formula	symmetry	case	functional	remark	result
Cd5 Se5 Te1 Zn1	Pmm2, #25	-	BEEF-vdW	-	computed widest gap near the Fermi level 0.482 eV; computed gap between filled and empty levels 0.482 eV
C1 N4 Ti5	I4/mmm, #139	(001)-oriented surface, film 10.6 angstroms in thickness	hybrid DFT (HSE06)	doubtful: it includes the strain energy of another functional's geometry	surface energy 1.54 J/m2
Te4 W3	R-3, #148	-	PET-OMat-S (machine-learned potential)	-	lowest optical phonon at the zone centre (negative if imaginary) 60.64 cm⁻¹
Ge2 Sc1 Y2	P4/mbm, #127	(100)-oriented surface, film 14.5 angstroms in thickness	DFT (r2SCAN)	-	work function 3.09 eV
Mg3 Rh2 Sc3	P-62m, #189	neutral V_{Sc} center, supercell size: 24 atoms	DFT-PBEsol	-	density of states within about 0.4 eV of the Fermi level 0.715 states/eV per atom
Rh3 W1	Pm-3m, #221	(311)-oriented surface, film 10.4 angstroms in thickness	DFT (r2SCAN)	-	computed band gap 0.00 eV
TaRu	-	(010) film, about 10 Å thick, with Co for the outermost Ru	optB86b-vdW+SOC	-	density of states within about 0.2 eV of the Fermi level 1.147 states/eV per atom; largest spin moment on one atom 0.652 μB; largest orbital moment on one atom, in size 0.080 μB
Br4 Cl2 K2 Nb1	C2/m, #12	(110)-oriented surface, film 11.7 angstroms in thickness	DFT (r2SCAN)	-	surface energy 0.07 J/m2
Ru5 Sn1 Ti4	P4/mmm, #123	-	PET-OMat-S (machine-learned potential)	-	bulk modulus 201 GPa
C1 Si3 Sn1	R3m, #160	neutral V_{Si} center (site 1 of 6), supercell size: 40 atoms	DFT-PBEsol	-	density of states within about 0.4 eV of the Fermi level 0.194 states/eV per atom
O4 Ta1 V1	P21/c, #14	(001)-oriented surface, film 10.0 angstroms in thickness	DFT (r2SCAN)	-	net magnetic moment 0.33 μB/atom
Fe1 Ga2 Mn1 Pt2 Ti2	P-4m2, #115	-	MS1	-	density of states within about 0.4 eV of the Fermi level 0.685 states/eV per atom; spin polarisation near the Fermi level -20.91 %; largest spin moment on one atom 3.438 μB